Relaxed structures from a DFT study of the reaction Ga(CH3)3(g) + H* → Ga(CH3)2* + CH4(g) (exchange with a surface group; the molecule's C atom bonds to the surface group's H atom, and the rest of the molecule stays on the surface) at a surface N adatom on H-covered InN(0001)-2×2 with N adatoms

They can include metastable forms and reference structures, such as a clean host or a free molecule. Learned potentials proposed many of the starting structures, and made any amorphous part.

A slab (B3C3F9GaH24In48N51), relaxed in r2SCAN+rVV10 with the first 45 atoms held:
139
Lattice="12.2549 0 0 -6.1275 10.6131 0 0 0 30" pbc="T T F"
F 3.507 1.156 6
F 9.5 2.459 6
F -0.753 3.46 6
F -2.62 4.693 6
F 3.373 5.997 6
F 5.375 6.998 6
F 3.507 8.231 6
F -2.754 9.535 6
F -0.753 10.536 6
B 4.085 0 6.457
B -2.042 3.538 6.457
B 4.085 7.075 6.457
H 10.213 0 6.987
H 1.021 1.769 6.987
H 7.149 1.769 6.987
H 4.085 3.538 6.987
H 1.021 5.307 6.987
H 7.149 5.307 6.987
H -2.043 7.075 6.987
H -5.106 8.844 6.987
H 1.021 8.844 6.987
N 4.085 0 7.997
N 10.213 0 7.997
N 1.021 1.769 7.997
N 7.149 1.769 7.997
N -2.042 3.538 7.997
N 4.085 3.538 7.997
N 1.021 5.307 7.997
N 7.149 5.307 7.997
N -2.043 7.075 7.997
N 4.085 7.075 7.997
N -5.106 8.844 7.997
N 1.021 8.844 7.997
In 2.042 0 8.685
In 8.17 0 8.685
In -1.021 1.769 8.685
In 5.106 1.769 8.685
In 2.042 3.538 8.685
In 8.17 3.538 8.685
In -1.021 5.307 8.685
In 5.106 5.307 8.685
In -4.085 7.075 8.685
In 2.042 7.075 8.685
In -1.021 8.844 8.685
In 5.106 8.844 8.685
N 8.185 0.01 10.83
N 5.105 1.784 10.841
N 11.228 1.765 10.845
N 8.172 3.537 10.844
N 2.056 3.555 10.845
N -1.009 5.308 10.833
N -4.085 7.085 10.834
N 2.042 7.059 10.846
N -1.035 8.827 10.841
N 5.112 8.841 10.833
N -4.1 10.601 10.844
N 5.087 5.296 10.857
In 4.083 0.006 11.517
In 1.023 1.775 11.517
In 7.142 1.774 11.544
In 7.14 5.308 11.517
In 1.021 8.842 11.496
In 4.091 3.528 11.606
In -2.033 3.551 11.553
In 1.006 5.311 11.588
In -2.04 7.048 11.56
In 4.087 7.089 11.562
In 7.13 8.842 11.579
In 4.108 10.597 11.56
N 1.027 1.788 13.647
N 7.133 5.314 13.647
N 1.016 8.857 13.615
N 4.085 0.009 13.677
N 7.143 1.773 13.695
N -2.026 3.568 13.721
N -2.039 7.016 13.712
N 4.089 7.118 13.74
N 7.117 8.843 13.739
N 4.134 10.579 13.712
N 4.104 3.504 13.804
N 0.986 5.323 13.756
In -1.019 8.822 14.311
In 2.063 10.597 14.32
In 2.031 0.024 14.362
In -1.003 1.771 14.367
In 2.004 3.538 14.395
In 8.161 3.564 14.362
In 5.124 5.343 14.386
In 2.018 7.125 14.394
In 8.162 7.058 14.378
In 5.145 1.697 14.477
In -1.031 5.301 14.584
In 5.112 8.848 14.584
N -1.023 8.808 16.408
N 2.077 10.595 16.414
N 2.014 0.07 16.478
N -0.948 1.78 16.482
N 8.128 3.6 16.479
N 8.126 7.017 16.492
N 1.962 7.218 16.509
N 2.026 3.546 16.557
N 5.107 5.33 16.55
N 5.167 1.667 16.8
In 4.097 3.523 16.949
N -1.021 5.297 16.881
N 5.117 8.841 16.882
In 10.154 0.139 17.324
In 7.356 1.749 17.288
In 1.021 1.775 17.337
In 10.132 3.401 17.309
In 7.141 5.309 17.339
In -2.128 7.198 17.326
In -4.943 8.849 17.31
In 0.953 8.961 17.258
In -2.125 10.426 17.289
In 1.165 5.389 17.372
In 3.944 6.996 17.374
N 9.207 1.775 18.543
N -3.071 8.839 18.544
N 2.787 5.794 18.82
H 0.592 9.581 18.866
H 1.04 1.788 19.089
H 7.109 5.293 19.09
H -0.137 7.104 19.062
H 3.103 8.974 19.095
H 3.25 4.998 19.265
H 9.198 1.76 19.562
H -3.055 8.842 19.563
C 0.136 6.86 20.1
C 3.158 8.611 20.133
H -0.247 5.856 20.321
Ga 2.133 6.894 20.4
H 4.215 8.443 20.375
H -0.41 7.575 20.722
H 2.795 9.437 20.75
H 2.256 4.885 22.023
C 2.687 5.889 22.015
H 3.775 5.79 22.065
H 2.363 6.39 22.931

A slab (B3C3F9GaH24In48N51), relaxed in r2SCAN+rVV10 with the first 45 atoms held:
139
Lattice="12.2549 0 0 -6.1275 10.6131 0 0 0 30" pbc="T T F"
F 3.507 1.156 6
F 9.5 2.459 6
F -0.753 3.46 6
F -2.62 4.693 6
F 3.373 5.997 6
F 5.375 6.998 6
F 3.507 8.231 6
F -2.754 9.535 6
F -0.753 10.536 6
B 4.085 0 6.457
B -2.042 3.538 6.457
B 4.085 7.075 6.457
H 10.213 0 6.987
H 1.021 1.769 6.987
H 7.149 1.769 6.987
H 4.085 3.538 6.987
H 1.021 5.307 6.987
H 7.149 5.307 6.987
H -2.043 7.075 6.987
H -5.106 8.844 6.987
H 1.021 8.844 6.987
N 4.085 0 7.997
N 10.213 0 7.997
N 1.021 1.769 7.997
N 7.149 1.769 7.997
N -2.042 3.538 7.997
N 4.085 3.538 7.997
N 1.021 5.307 7.997
N 7.149 5.307 7.997
N -2.043 7.075 7.997
N 4.085 7.075 7.997
N -5.106 8.844 7.997
N 1.021 8.844 7.997
In 2.042 0 8.685
In 8.17 0 8.685
In -1.021 1.769 8.685
In 5.106 1.769 8.685
In 2.042 3.538 8.685
In 8.17 3.538 8.685
In -1.021 5.307 8.685
In 5.106 5.307 8.685
In -4.085 7.075 8.685
In 2.042 7.075 8.685
In -1.021 8.844 8.685
In 5.106 8.844 8.685
N 8.164 0.009 10.833
N 5.112 1.786 10.833
N 11.22 1.768 10.841
N 8.161 3.525 10.845
N 2.051 3.552 10.836
N -1.009 5.32 10.833
N -4.074 7.075 10.833
N -1.027 8.831 10.845
N 5.106 8.844 10.841
N -4.079 10.6 10.841
N 5.087 5.3 10.856
N 2.046 7.056 10.856
In 4.106 0.014 11.534
In 1.021 1.768 11.496
In -2.041 3.564 11.534
In 7.14 5.303 11.517
In 1.022 8.835 11.518
In 7.143 8.839 11.544
In 4.083 10.605 11.544
In 7.13 1.77 11.579
In 4.088 3.522 11.587
In 1.006 5.301 11.588
In -2.032 7.061 11.579
In 4.09 7.084 11.579
N 1.017 1.76 13.615
N 7.133 5.304 13.647
N 1.026 8.83 13.648
N 4.136 0.037 13.694
N 7.117 1.767 13.739
N -2.036 3.601 13.695
N -2.028 7.048 13.739
N 7.144 8.838 13.696
N 4.082 10.605 13.696
N 4.088 3.498 13.755
N 0.986 5.289 13.756
N 4.105 7.111 13.786
In 2.067 0.017 14.312
In -1.019 1.798 14.31
In 2.016 3.49 14.401
In 8.165 3.556 14.368
In 5.124 5.277 14.385
In 2.009 7.077 14.386
In 8.157 7.05 14.372
In -1.004 8.85 14.368
In 2.027 10.59 14.373
In 5.145 8.911 14.478
In 5.112 1.762 14.584
In -1.03 5.309 14.583
N 2.079 0.019 16.408
N -1.023 1.811 16.406
N 1.962 3.396 16.515
N 8.127 3.598 16.483
N 5.107 5.288 16.548
N 8.126 7.013 16.488
N -0.949 8.838 16.483
N 2.013 10.545 16.489
N 2.026 7.069 16.551
N 5.167 8.948 16.802
N 5.117 1.775 16.88
N -1.021 5.319 16.883
In 4.096 7.093 16.954
In 10.131 0.192 17.29
In 0.953 1.652 17.253
In 7.312 1.77 17.311
In 10.126 3.421 17.323
In 7.14 5.301 17.339
In -2.123 7.216 17.31
In 1.019 8.836 17.339
In -4.899 8.868 17.289
In -2.101 10.48 17.328
In 3.946 3.621 17.374
In 1.165 5.227 17.37
N 9.185 1.783 18.544
N -3.049 8.843 18.544
N 2.788 4.832 18.815
H 0.597 1.031 18.863
H 3.065 1.589 19.089
H -0.11 3.516 19.11
H 7.091 5.301 19.091
H 1.031 8.816 19.091
H 3.245 5.631 19.262
H 9.204 1.785 19.563
H -3.058 8.857 19.563
C 3.22 2.008 20.094
H 4.291 2.203 20.224
C 0.179 3.719 20.153
Ga 2.181 3.713 20.401
H -0.224 4.7 20.429
H -0.337 2.961 20.748
H 2.939 1.211 20.789
C 2.789 4.701 22.006
H 3.875 4.827 22.008
H 2.334 5.694 22.055
H 2.52 4.175 22.926

A slab (B3C3F9GaH24In48N51), relaxed in r2SCAN+rVV10 with the first 45 atoms held:
139
Lattice="12.2549 0 0 -6.1275 10.6131 0 0 0 30" pbc="T T F"
F 3.507 1.156 6
F 9.5 2.459 6
F -0.753 3.46 6
F -2.62 4.693 6
F 3.373 5.997 6
F 5.375 6.998 6
F 3.507 8.231 6
F -2.754 9.535 6
F -0.753 10.536 6
B 4.085 0 6.457
B -2.042 3.538 6.457
B 4.085 7.075 6.457
H 10.213 0 6.987
H 1.021 1.769 6.987
H 7.149 1.769 6.987
H 4.085 3.538 6.987
H 1.021 5.307 6.987
H 7.149 5.307 6.987
H -2.043 7.075 6.987
H -5.106 8.844 6.987
H 1.021 8.844 6.987
N 4.085 0 7.997
N 10.213 0 7.997
N 1.021 1.769 7.997
N 7.149 1.769 7.997
N -2.042 3.538 7.997
N 4.085 3.538 7.997
N 1.021 5.307 7.997
N 7.149 5.307 7.997
N -2.043 7.075 7.997
N 4.085 7.075 7.997
N -5.106 8.844 7.997
N 1.021 8.844 7.997
In 2.042 0 8.685
In 8.17 0 8.685
In -1.021 1.769 8.685
In 5.106 1.769 8.685
In 2.042 3.538 8.685
In 8.17 3.538 8.685
In -1.021 5.307 8.685
In 5.106 5.307 8.685
In -4.085 7.075 8.685
In 2.042 7.075 8.685
In -1.021 8.844 8.685
In 5.106 8.844 8.685
N 8.177 0.001 10.84
N 5.105 1.779 10.835
N 11.236 1.754 10.847
N 8.165 3.515 10.839
N 2.045 3.557 10.835
N -1.01 5.314 10.837
N -4.08 7.096 10.829
N 2.036 7.053 10.845
N -1.019 8.842 10.847
N 5.105 8.849 10.835
N 5.085 5.298 10.854
N -4.087 10.611 10.851
In 4.095 0.011 11.547
In 1.03 1.783 11.531
In -2.034 3.544 11.525
In 7.15 5.305 11.48
In 1.03 8.828 11.531
In 7.128 1.758 11.562
In 4.079 3.518 11.581
In 1.01 5.306 11.601
In -2.032 7.068 11.552
In 4.078 7.093 11.554
In 7.128 8.855 11.562
In 4.096 10.601 11.573
N 7.163 5.309 13.599
N 4.112 0.027 13.718
N 7.108 1.747 13.722
N 1.046 1.809 13.665
N 4.081 3.497 13.747
N -2.032 3.551 13.684
N -2.034 7.065 13.702
N 4.084 7.119 13.73
N 1.046 8.809 13.665
N 7.108 8.865 13.722
N 4.109 10.589 13.735
N 0.983 5.306 13.769
In 8.157 3.543 14.314
In 5.131 5.31 14.289
In 8.153 7.071 14.323
In 2.042 0.032 14.353
In -0.99 1.778 14.353
In -0.99 8.843 14.354
In 2.039 10.583 14.363
In 2.035 3.549 14.47
In -1.066 5.305 14.513
In 2.039 7.065 14.459
In 5.108 1.762 14.559
In 5.108 8.848 14.558
N 8.121 3.552 16.427
N 5.189 5.309 16.381
N 8.118 7.062 16.435
N 2.038 0.078 16.471
N -0.936 1.785 16.473
N -0.935 8.833 16.475
N 2.036 10.536 16.48
N 2.041 3.582 16.628
N 2.043 7.033 16.617
N -1.158 5.308 16.742
N 5.12 1.757 16.887
N 5.121 8.86 16.886
In 7.172 5.305 17.21
In -2.149 7.22 17.25
In 10.151 0.155 17.293
In 7.317 1.745 17.284
In 1.044 1.785 17.334
In 10.106 3.398 17.252
In 4.087 3.697 17.292
In 4.086 6.921 17.288
In 1.045 8.825 17.336
In -4.938 8.873 17.284
In -2.104 10.463 17.295
In 0.957 5.31 17.417
N 9.192 1.782 18.529
N -3.063 8.838 18.529
N 4.016 5.307 18.917
H 7.123 5.301 18.983
H 1.002 1.683 19.09
H 5.021 5.315 19.14
H 1.013 8.906 19.094
H 9.2 1.794 19.548
H -3.057 8.826 19.548
C 0.677 5.339 19.592
H -0.383 5.482 19.822
H 0.968 4.39 20.048
H 1.187 6.193 20.052
H 2.747 2.797 20.73
Ga 3.24 5.302 20.659
H 2.919 7.834 20.825
C 3.08 3.53 21.467
C 3.214 7.053 21.53
H 4.061 3.217 21.835
H 4.22 7.287 21.89
H 2.386 3.519 22.308
H 2.536 7.083 22.383

A slab (B3C2F9GaH20In48N51), relaxed in r2SCAN+rVV10 with the first 45 atoms held:
134
Lattice="12.2549 0 0 -6.1275 10.6131 0 0 0 30" pbc="T T F"
F 3.507 1.156 6
F 9.5 2.459 6
F -0.753 3.46 6
F -2.62 4.693 6
F 3.373 5.997 6
F 5.375 6.998 6
F 3.507 8.231 6
F -2.754 9.535 6
F -0.753 10.536 6
B 4.085 0 6.457
B -2.042 3.538 6.457
B 4.085 7.075 6.457
H 10.213 0 6.987
H 1.021 1.769 6.987
H 7.149 1.769 6.987
H 4.085 3.538 6.987
H 1.021 5.307 6.987
H 7.149 5.307 6.987
H -2.043 7.075 6.987
H -5.106 8.844 6.987
H 1.021 8.844 6.987
N 4.085 0 7.997
N 10.213 0 7.997
N 1.021 1.769 7.997
N 7.149 1.769 7.997
N -2.042 3.538 7.997
N 4.085 3.538 7.997
N 1.021 5.307 7.997
N 7.149 5.307 7.997
N -2.043 7.075 7.997
N 4.085 7.075 7.997
N -5.106 8.844 7.997
N 1.021 8.844 7.997
In 2.042 0 8.685
In 8.17 0 8.685
In -1.021 1.769 8.685
In 5.106 1.769 8.685
In 2.042 3.538 8.685
In 8.17 3.538 8.685
In -1.021 5.307 8.685
In 5.106 5.307 8.685
In -4.085 7.075 8.685
In 2.042 7.075 8.685
In -1.021 8.844 8.685
In 5.106 8.844 8.685
N 8.177 0.014 10.836
N 5.11 1.777 10.835
N 11.222 1.76 10.847
N 2.05 3.55 10.836
N 8.168 3.522 10.847
N -1.018 5.315 10.834
N 5.095 5.298 10.847
N -4.077 7.088 10.836
N 2.041 7.061 10.847
N -1.033 8.836 10.846
N 5.11 8.853 10.834
N -4.087 10.598 10.847
In 4.093 0.014 11.548
In 1.02 1.767 11.505
In -2.034 3.551 11.547
In 7.149 5.305 11.505
In 4.094 7.089 11.546
In 1.02 8.845 11.505
In 7.131 1.769 11.575
In 4.094 3.523 11.574
In 1.003 5.306 11.572
In -2.034 7.061 11.574
In 7.131 8.844 11.573
In 4.093 10.598 11.574
N 1.022 1.77 13.63
N 7.152 5.309 13.63
N 1.022 8.85 13.629
N 4.105 0.036 13.719
N 7.111 1.769 13.737
N 4.103 3.507 13.737
N -2.021 3.573 13.718
N 0.984 5.304 13.734
N -2.024 7.046 13.737
N 4.107 7.11 13.717
N 7.111 8.843 13.735
N 4.101 10.582 13.737
In 2.035 7.096 14.346
In 2.035 0.019 14.353
In -1.001 1.773 14.356
In 2.03 3.517 14.362
In 8.164 3.558 14.353
In 5.129 5.311 14.353
In 8.159 7.058 14.364
In -1 8.85 14.357
In 2.031 10.595 14.367
In 5.105 1.769 14.572
In -1.023 5.306 14.568
In 5.105 8.844 14.569
N 2.016 0.045 16.469
N -0.966 1.771 16.473
N 2.009 3.484 16.479
N 8.149 3.587 16.469
N 5.17 5.311 16.472
N 8.142 7.028 16.48
N 2.013 7.133 16.458
N -0.966 8.853 16.475
N 2.011 10.568 16.484
N 5.103 1.78 16.905
N -1.02 5.311 16.897
N 5.105 8.847 16.899
In 10.13 0.147 17.303
In 1.02 1.761 17.301
In 7.314 1.777 17.303
In 10.135 3.4 17.302
In 3.993 3.702 17.289
In 1.189 5.314 17.291
In 7.155 5.304 17.301
In 3.999 6.935 17.292
In -2.124 7.224 17.3
In -4.942 8.846 17.302
In 1.021 8.843 17.301
In -2.126 10.478 17.302
N 9.194 1.777 18.552
N 3.04 5.347 18.569
N -3.064 8.849 18.552
H 1.03 1.744 19.059
H 7.157 5.284 19.059
H 1.039 8.796 19.063
H 9.196 1.783 19.571
H -3.067 8.846 19.571
Ga 2.969 5.412 20.422
H 0.942 3.871 20.68
H 5.356 6.294 20.74
C 1.342 4.706 21.26
H 0.584 5.494 21.284
C 4.46 6.269 21.362
H 4.184 7.299 21.607
H 1.502 4.374 22.287
H 4.698 5.766 22.301
